Q: What does r2SCAN with semicore states give for an O atom (bonded to 4 In at 2.06 to 2.34 Å) in indium gallium oxide (amorphous, 2 In per 1 Ga) (defect-free quenched configuration #1) (remark: such values missed their lab check; a learned potential made the glass)?
A: The C_Q(¹⁷O) is -1.94 MHz.